intermetallic BaMg₇Zn₅ (Imm2, #44) was studied in DFT (r2SCAN), where its absorptive part of the interband relative permittivity at 3 eV equals 7.8 and its absorptive part of the interband relative permittivity at 5 eV equals 1.9. PdAu3Zn4 (Pmma) was studied in DFT (r2SCAN), where its absorptive part of the interband relative permittivity at 3 eV equals 9.5 and its absorptive part of the interband relative permittivity at 5 eV equals 4.9.